When Al<sub>2</sub>Rh (P-62m, hexagonal) is calculated with GGA-PBEsol, the DOS near E<sub>F</sub> (about ±0.4 eV) is 0.303 states/eV per atom.
We ran r²SCAN on RhRu<sub>7</sub> (P-6m2, hexagonal) and found that its DOS near E<sub>F</sub> (about ±0.4 eV) is 0.850 states/eV per atom.
We ran r²SCAN on a Hf atom occupying a Sc lattice site (HfSc) in cubic scandium nitride (6.25% Hf doping) and found that its DOS near E<sub>F</sub> (about ±0.4 eV) is 0.073 states/eV per atom.
We ran r²SCAN on a neutral Cu vacancy in BaCu2Si (R-3m) (32-atom cell) and found that its DOS near E<sub>F</sub> (about ±0.4 eV) is 0.407 states/eV per atom.
When a Cu atom occupying a Mn lattice site (CuMn) in As<sub>2</sub>BaFeMn (I-4m2, tetragonal) (on 1 of 5 sublattice sites) is calculated with GGA-PBEsol (remark: doubtful), the DOS near E<sub>F</sub> (about ±0.4 eV) is 0.726 states/eV per atom, the electron spin polarization in an energy window around E<sub>F</sub> is 3.79 %, the total spin magnetic moment of the cell is 3.222 Bohr magnetons and the largest local spin magnetic moment μ<sub>spin</sub> is 2.376 Bohr magnetons.
We ran r²SCAN on Ni substituting for Ir in MgIrCuAl (F-43m) (1 in 8) (remark: doubtful) and found that its DOS near E<sub>F</sub> (about ±0.4 eV) is 0.361 states/eV per atom.
We ran r²SCAN on a neutral Pd vacancy in YFePdSi2 (I-4m2) (25-atom cell) and found that its DOS near E<sub>F</sub> (about ±0.4 eV) is 0.511 states/eV per atom.
When a Pb atom occupying a Cr lattice site (PbCr) in Cr<sub>2</sub>PdTe<sub>4</sub> (I4<sub>1</sub>/amd, tetragonal) (on 1 of 8 sublattice sites) is calculated with r²SCAN, the DOS near E<sub>F</sub> (about ±0.4 eV) is 0.499 states/eV per atom, the electron spin polarization in an energy window around E<sub>F</sub> is 0.76 %, the total spin magnetic moment of the cell is 18.94 Bohr magnetons and the largest local spin magnetic moment μ<sub>spin</sub> is 3.224 Bohr magnetons.